Calculated properties

YZrCu4Si4 [P4/mmm] / MACE-MPA-0 (machine-learned potential) / shear modulus (Hill average) 69.76 GPa / Young's modulus (Hill average) 177.8 GPa / elastic constant C11 209.4 GPa / elastic constant C12 67.89 GPa / elastic constant C13 98.04 GPa / elastic constant C33 243.8 GPa
hexagonal TbH3O3 [P63/m], (0001) surface, 3.5 Å film / MACE-MPA-0 (machine-learned potential) (remark: doubtful) / surface energy 0.23 J/m²